ωB97M-V/SMD//B3LYP-D4 run on second intermediate in the aqueous cleavage of the Si-Si bond of Si(SiH3)(NH2)(OH)-SiH3 (a cluster model of silicon with nitrogen) by OH⁻, 3 further explicit waters, etchant at 1 mol/L, associative path; at this point: with the bond broken and a new group on the center finished: IAO atomic charge at the Si centre = 1.48 e, IAO charge q(Si) of the leaving atom = -0.28 e
ωB97M-V/SMD//B3LYP-D4 run on second transition state in the aqueous cleavage of the Si-Si bond of SiH3-SiH3 (a cluster model of silicon) by water (helped by H3PO4), 3 further explicit waters, etchant at 1 mol/L, direct path with no adduct; at this point: 3 H transfers finished: IAO atomic charge at the Si centre = 1.02 e, IAO charge q(Si) of the leaving atom = -0.21 e
ωB97M-V/SMD//B3LYP-D4 run on 2nd intermediate in Si-Ge cleavage with HF2⁻(aq) as the etching species and the SiH(OH)2-GeH3 cluster standing in for SiGe, 3 further explicit waters, etchant at 1 mol/L, associative path; at this point: with the bond broken and a new group on the center finished: IAO atomic charge at the Si centre = 1.74 e, IAO charge q(Ge) of the leaving atom = -0.34 e, WBI of the newly formed Si–F bond = 0.60
ωB97M-V/SMD//B3LYP-D4 run on the second intermediate in the aqueous cleavage of the Si-Si bond of Si(OH)3-SiH2OH (a cluster model of silicon) by OH⁻, 3 further explicit waters, etchant at 1 mol/L, associative path; at this point: with the bond broken and a new group on the center finished: IAO atomic charge at the Si centre = 1.93 e, IAO charge q(Si) of the leaving atom = 0.17 e
ωB97M-V/SMD//B3LYP-D4 run on fourth transition state in the aqueous cleavage of the Si-Ge bond of SiH2(GeH3)-GeH3 (a cluster model of SiGe) by F⁻, 3 further explicit waters, etchant at 1 mol/L, associative path; at this point: H transfer finished: IAO atomic charge at the Si centre = 0.93 e, IAO charge q(Ge) of the leaving atom = -0.12 e
ωB97M-V/SMD//B3LYP-D4 run on third transition state in the aqueous cleavage of the Si-C bond of Si(OH)3-CH2SiH3 (a cluster model of SiC or SiCO) by H3PO4, 3 further explicit waters, etchant at 1 mol/L, dissociative path; at this point: H transfer finished: IAO atomic charge at the Si centre = 1.89 e, IAO charge q(C) of the leaving atom = -0.89 e
ωB97M-V/SMD//B3LYP-D4 run on third transition state in the aqueous cleavage of the Si-Si bond of Si(OH)3-SiH3 (a cluster model of silicon) by HF, 4 further explicit waters, etchant at 1 mol/L, associative path; at this point: H transfer finished: IAO atomic charge at the Si centre = 1.99 e, IAO charge q(Si) of the leaving atom = -0.10 e
ωB97M-V/SMD//B3LYP-D4 run on second intermediate in the aqueous cleavage of the Si-Si bond of SiH2(SiH3)-SiH3 (a cluster model of silicon) by water (helped by ethylenediamine), 3 further explicit waters, etchant at 1 mol/L, associative path; at this point: with the bond broken and a new group on the center finished: IAO atomic charge at the Si centre = 0.86 e, IAO charge q(Si) of the leaving atom = -0.32 e, WBI of the newly formed Si–O bond = 0.76
ωB97M-V/SMD//B3LYP-D4 run on second transition state in the aqueous cleavage of the Si-Si bond of SiH2(OH)-SiH(SiH3)2 (a cluster model of silicon) by OH⁻, 3 further explicit waters, etchant at 1 mol/L, direct path with no adduct; at this point: H transfer finished: IAO atomic charge at the Si centre = 1.35 e, IAO charge q(Si) of the leaving atom = -0.18 e
ωB97M-V/SMD//B3LYP-D4 run on the third intermediate in the aqueous cleavage of the Si-Si bond of SiH2(OH)-Si(SiH3)2GeH3 (a cluster model of SiGe) by HF2⁻, 3 further explicit waters, etchant at 1 mol/L, associative path; at this point: with the bond broken and a new group on the center finished: IAO atomic charge at the Si centre = 1.44 e, IAO charge q(Si) of the leaving atom = -0.50 e, WBI of the newly formed Si–F bond = 0.60
ωB97M-V/SMD//B3LYP-D4 run on third transition state in the aqueous cleavage of the Si-Si bond of Si(SiH3)F2-SiH3 (a cluster model of silicon) by H2F3⁻, 3 further explicit waters, etchant at 1 mol/L, associative path; at this point: Si-F forms and 3 H transfers finished: IAO atomic charge at the Si centre = 1.65 e, IAO charge q(Si) of the leaving atom = -0.18 e, WBI(Si–F, forming) = 0.09
ωB97M-V/SMD//B3LYP-D4 run on third transition state in the aqueous cleavage of the Si-Si bond of SiH2(SiH3)-SiH3 (a cluster model of silicon) by NH2O⁻, 3 further explicit waters, etchant at 1 mol/L, associative path; at this point: H transfer finished: IAO atomic charge at the Si centre = 0.84 e, IAO charge q(Si) of the leaving atom = 0.04 e
ωB97M-V/SMD//B3LYP-D4 run on third transition state in the aqueous cleavage of the Si-Si bond of Si(OH)3-SiH2OH (a cluster model of silicon) by HF, 3 further explicit waters, etchant at 1 mol/L, associative path; at this point: 2 H transfers finished: IAO atomic charge at the Si centre = 1.97 e, IAO charge q(Si) of the leaving atom = 0.40 e
ωB97M-V/SMD//B3LYP-D4 run on the third intermediate in the aqueous cleavage of the Si-Si bond of SiF3-Si(SiH3)3 (a cluster model of silicon) by OH⁻, 3 further explicit waters, etchant at 1 mol/L, associative path; at this point: with the bond broken and a new group on the center finished: IAO atomic charge at the Si centre = 2.07 e, IAO charge q(Si) of the leaving atom = -0.51 e, WBI of the newly formed Si–O bond = 1
ωB97M-V/SMD//B3LYP-D4 run on third transition state in the aqueous cleavage of the Si-Ge bond of Si(GeH3)(OH)2-GeH3 (a cluster model of SiGe) by HF with H3O⁺, 3 further explicit waters, etchant at 1 mol/L, its parts already together, associative path; at this point: 2 H transfers finished: IAO atomic charge at the Si centre = 1.60 e, IAO charge q(Ge) of the leaving atom = -0.18 e
ωB97M-V/SMD//B3LYP-D4 run on second intermediate in the aqueous cleavage of the Si-Si bond of SiH(OSiH3)2-SiH3 (a cluster model of silicon's native oxide) by water, 3 further explicit waters, in pure water, associative path; at this point: with the bond broken and a new group on the center finished: IAO atomic charge at the Si centre = 1.68 e, IAO charge q(Si) of the leaving atom = -0.22 e